Computed values

- the second transition state in the aqueous cleavage of the Si-Si bond of SiH(SiH3)F-SiH3 (a cluster model of silicon) by water (helped by NH3), 3 further explicit waters, etchant at 1 mol/L, associative path; at this point: Si-Si breaks and H transfer: ωB97M-V/SMD//B3LYP-D4 Si-Si Wiberg bond order (bond to the leaving group) 0.09, intrinsic atomic orbital charge on the central Si 1.25 e, intrinsic atomic orbital charge on the leaving Si -0.27 e
- first intermediate (INT1) of the HF$_2$⁻-induced Si-Si bond cleavage in SiH$_2$(SiH$_3$)-SiH$_3$ (silicon cluster model) in water, 6 further explicit waters, etchant at 1 mol/L, associative path; at this point: adduct: ωB97M-V/SMD//B3LYP-D4 Si-Si Wiberg bond order (bond to the leaving group) 0.81, intrinsic atomic orbital charge on the central Si 0.52 e, intrinsic atomic orbital charge on the leaving Si 0.17 e, Si-F Wiberg bond order (new bond) 0.29
- the first intermediate in the aqueous cleavage of the Si-Si bond of Si(SiH3)(SnH3)(OH)-SiH3 (a cluster model of SiGeSn) by HF2⁻, 3 further explicit waters, etchant at 1 mol/L, associative path; at this point: adduct: ωB97M-V/SMD//B3LYP-D4 Si-Si Wiberg bond order (bond to the leaving group) 0.95, intrinsic atomic orbital charge on the central Si 0.95 e, intrinsic atomic orbital charge on the leaving Si 0.33 e, Si-F Wiberg bond order (new bond) 0.48
- first intermediate in the aqueous cleavage of the Si-Si bond of SiH(OSiH3)2-SiH3 (a cluster model of silicon's native oxide) by F⁻ with NH4⁺, 3 further explicit waters, etchant at 1 mol/L, its parts already together, associative path; at this point: adduct: ωB97M-V/SMD//B3LYP-D4 Si-Si Wiberg bond order (bond to the leaving group) 0.92, intrinsic atomic orbital charge on the central Si 1.24 e, intrinsic atomic orbital charge on the leaving Si 0.30 e, Si-F Wiberg bond order (new bond) 0.41
- second transition state in the aqueous cleavage of the Si-Si bond of SiH(OH)-SiH2 in the ring SiH(OH)(SiH2)5 (a cluster model of amorphous silicon) by HF, 3 further explicit waters, etchant at 1 mol/L, associative path; at this point: Si-Si breaks: ωB97M-V/SMD//B3LYP-D4 Si-Si Wiberg bond order (bond to the leaving group) 0.09, intrinsic atomic orbital charge on the central Si 1.26 e, intrinsic atomic orbital charge on the leaving Si -0.33 e
- second transition state in the aqueous cleavage of the Si-Si bond of SiH$_2$(SiH$_3$)-SiH$_3$ (a cluster model of silicon) by HF, 6 further explicit waters, etchant at 1 mol/L, associative path; at this point: Si-Si breaks and H transfer: ωB97M-V/SMD//B3LYP-D4 Si-Si Wiberg bond order (bond to the leaving group) 0.14, intrinsic atomic orbital charge on the central Si 0.84 e, intrinsic atomic orbital charge on the leaving Si -0.06 e
- second transition state in the aqueous cleavage of the Si-Si bond of Si(SiH3)3-SiH3 (a cluster model of silicon) by water (helped by H3PO4), 3 further explicit waters, etchant at 1 mol/L, associative path; at this point: Si-Si breaks: ωB97M-V/SMD//B3LYP-D4 Si-Si Wiberg bond order (bond to the leaving group) 0.52, intrinsic atomic orbital charge on the central Si 0.39 e, intrinsic atomic orbital charge on the leaving Si 0.01 e
- earliest transition state on the aqueous HO$_2$⁻ oxidation path of the Si-Si bond of the silicon cluster Si(OH)$_3$-SiH(SiH$_3$)$_2$, 3 further explicit waters, etchant at 1 mol/L, multistep oxidation; at this point: Si-O forms: ωB97M-V/SMD//B3LYP-D4 Si-Si Wiberg bond order (bond to the leaving group) 0.85, intrinsic atomic orbital charge on the central Si 1.56 e, intrinsic atomic orbital charge on the leaving Si -0.10 e, Si-O Wiberg bond order (forming bond) 0.19
- first intermediate (INT1) of the HF$_2$⁻-induced Si-Si bond cleavage in SiH(SiH$_3$)$_2$-SiH$_3$ (silicon cluster model) in water, 1 further explicit water, etchant at 1 mol/L, associative path; at this point: adduct: ωB97M-V/SMD//B3LYP-D4 Si-Si Wiberg bond order (bond to the leaving group) 0.97, intrinsic atomic orbital charge on the central Si 0.33 e, intrinsic atomic orbital charge on the leaving Si 0.35 e, Si-F Wiberg bond order (new bond) 0.24
- intermediate in the aqueous oxidation of the Si-Si bond of Si(SiH3)2F-SiH3 (a cluster model of silicon) by H2O2 with F⁻, 3 further explicit waters, etchant at 1 mol/L, its parts already together, multistep oxidation; at this point: adduct: ωB97M-V/SMD//B3LYP-D4 Si-Si Wiberg bond order (bond to the leaving group) 0.94, intrinsic atomic orbital charge on the central Si 0.58 e, intrinsic atomic orbital charge on the leaving Si 0.36 e, Si-O Wiberg bond order (new bond) 0.36
- transition state in the aqueous cleavage of the Si-Si bond of SiH(SiH3)2-SiH3 (a cluster model of silicon) by water, 2 further explicit waters, in pure water, direct path with no adduct; at this point: Si-O forms, Si-Si breaks and H transfer: ωB97M-V/SMD//B3LYP-D4 Si-Si Wiberg bond order (bond to the leaving group) 0.26, intrinsic atomic orbital charge on the central Si 0.58 e, intrinsic atomic orbital charge on the leaving Si -0.18 e, Si-O Wiberg bond order (forming bond) 0.64
- TS2 of HO$_2$⁻-mediated oxidation of the Si-Si bond in the SiH$_2$(SiH$_3$)-SiH$_3$ cluster (silicon model) in aqueous solution, 6 further explicit waters, etchant at 1 mol/L, multistep oxidation; at this point: Si-O forms, Si-Si breaks and O-O breaks: ωB97M-V/SMD//B3LYP-D4 Si-Si Wiberg bond order (bond to the leaving group) 0.68, intrinsic atomic orbital charge on the central Si 0.15 e, intrinsic atomic orbital charge on the leaving Si 0.67 e, Si-O Wiberg bond order (forming bond) 0.18
- second intermediate in the aqueous cleavage of the Si-Si bond of SiF3-SiH3 (a cluster model of silicon) by HF2⁻ with NH4⁺, 3 further explicit waters, etchant at 1 mol/L, its parts already together, associative path; at this point: adduct: ωB97M-V/SMD//B3LYP-D4 Si-Si Wiberg bond order (bond to the leaving group) 0.82, intrinsic atomic orbital charge on the central Si 1.68 e, intrinsic atomic orbital charge on the leaving Si 0.20 e
- the first transition state in the aqueous cleavage of the Si-Si bond of Si(SiH3)3-SiH3 (a cluster model of silicon) by water (helped by NH3), 3 further explicit waters, etchant at 1 mol/L, associative path; at this point: Si-O forms and H transfer: ωB97M-V/SMD//B3LYP-D4 Si-Si Wiberg bond order (bond to the leaving group) 0.96, intrinsic atomic orbital charge on the central Si 0.13 e, intrinsic atomic orbital charge on the leaving Si 0.38 e, Si-O Wiberg bond order (forming bond) 0.27
- intermediate in the aqueous oxidation of the Si-Si bond of SiH3-SiH3 (a cluster model of silicon) by HO2⁻, 1 further explicit water, etchant at 1 mol/L, multistep oxidation; at this point: with the bond whole: ωB97M-V/SMD//B3LYP-D4 Si-Si Wiberg bond order (bond to the leaving group) 0.97, intrinsic atomic orbital charge on the central Si 0.32 e, intrinsic atomic orbital charge on the leaving Si 0.53 e
- second transition state in the aqueous cleavage of the Si-Si bond of SiHF2-SiH3 (a cluster model of silicon) by water (helped by NH3), 3 further explicit waters, etchant at 1 mol/L, associative path; at this point: Si-Si breaks: ωB97M-V/SMD//B3LYP-D4 Si-Si Wiberg bond order (bond to the leaving group) 0.26, intrinsic atomic orbital charge on the central Si 1.69 e, intrinsic atomic orbital charge on the leaving Si -0.24 e